DFT results

formula, symmetry, case, method, spin density integrated over the atom's Voronoi cell [electrons], atomic s spin population ρs (PAW sphere) [electrons], l = 1 component of the spin population in the atom's PAW sphere [electrons], Nd↑ − Nd↓ in the atom's PAW sphere [electrons]
diamond cubic Si, Fd-3m, "B–vacancy defect pair (BSi–VSi), charge -1, spin 1, about C3v symmetry, nucleus: Si with 3 Si at 2.36 to 2.37 Å, with the most spin, mean of 3 alike", HSE, 0.392, 0.054, 0.118, 0.001